Simulation summary

According to DFT (r2SCAN), a Ga atom (bonded to 4 O; 3.80 Å from the defect) at an O vacancy (charge 0; the missing O was bonded to 1 Ga and 3 Zn; nearest metals Ga at 1.5 Å, Zn at 1.6 Å, Zn at 2.7 Å, Zn at 2.8 Å and Zn at 3.1 Å) in non-crystalline Ga-Zn oxide of metal composition Ga:Zn = 1:5 (remark: not checked against measurements; a learned potential made the glass; with the core hole its sign may differ) has an initial-state Ga 1s core-level binding energy shift relative to the Ga average in the defect-free film of 0.45 eV and a change in the atom's initial-state Ga 1s binding energy on introducing the defect of -0.01 eV.
At the RPBE ΔSCF on r2SCAN+rVV10 geometries level, a surface Pd atom (bonded to H and 9 Pd, and to Si of the adsorbate; 0.1 Å above the adsorbate-free surface's top heavy atom; one of 3 alike) beside reacted SiH3(NiPr2) (split into C6H14NSi (on Pd) and 3 × H (on Pd)) on bare Pd(111) (coverage 0.95 per nm²) (remark: its lab check passed, but had no case like this; other products may be lower) shows a Pd 3d5/2 core-level binding energy relative to EF (calibrated against one experimental peak) of 335.97 eV and a Pd 3d5/2 core-level shift with respect to the substrate line of 0.88 eV.